## bare W(110) surface, reaction Mo(PhEt)2 → C16H19Mo* + H* (by C-H scission; Mo(PhEt)2 = bis(ethylbenzene)molybdenum) at a full inhibitor layer of butanal (bound by butanal → C4H7O* + ½ H2; 4.0 per nm²), less one molecule per cell,, supercell area of 1.48 nm²
r²SCAN+rVV10 results
C–H distance of the forming or breaking bond in the activated complex: 1.50 Å
H–W distance of the forming or breaking bond in the activated complex: 3.03 Å
C–W distance of the forming or breaking bond in the activated complex: 2.46 Å

## bare Cu(111) surface, reaction HfCp(NMe2)3 → C11H22HfN3* + H* (by C-H scission; HfCp(NMe2)3 = (cyclopentadienyl)tris(dimethylamido)hafnium) at a full inhibitor layer of 2,2,6,6-tetramethyl-3,5-heptanedione (enol) (bound by Hthd → C11H19O2* + ½ H2; 1.3 per nm²), supercell area of 1.48 nm²
r²SCAN+rVV10 results
remark: the inhibitors move aside, over an unknown barrier
C–H distance of the forming or breaking bond in the activated complex: 1.90 Å
H–Cu distance of the forming or breaking bond in the activated complex: 1.82 Å
C–Cu distance of the forming or breaking bond in the activated complex: 3.53 Å

## bare Ru(0001), reaction Ru(EtCp)2 → C14H17Ru* + H* (by C-H scission; Ru(EtCp)2 = bis(ethylcyclopentadienyl)ruthenium) at a full inhibitor layer of N,N-dimethylaniline (bound by PhNMe2 → C8H10N* + ½ H2; 1.9 per nm²), 1.57 nm² cell
r²SCAN+rVV10 results
C–H distance of the forming or breaking bond in the activated complex: 1.66 Å
H–Ru distance of the forming or breaking bond in the activated complex: 1.69 Å
C–Ru distance of the forming or breaking bond in the activated complex: 2.34 Å

## bare Mo(110), reaction Ru(EtCp)2 → C14H17Ru* + H* (by C-H scission; Ru(EtCp)2 = bis(ethylcyclopentadienyl)ruthenium) at a full inhibitor layer of bis(dimethylamino)dimethylsilane (bound by SiMe2(NMe2)2 → SiC6H17N2* + ½ H2; 2.0 per nm²), less one molecule per cell,, 1.54 nm² cell
r²SCAN+rVV10 results
remark: an unconfirmed saddle; the inhibitors move aside, over an unknown barrier
C–H distance of the forming or breaking bond in the activated complex: 1.49 Å
H–Mo distance of the forming or breaking bond in the activated complex: 1.79 Å
C–Mo distance of the forming or breaking bond in the activated complex: 2.27 Å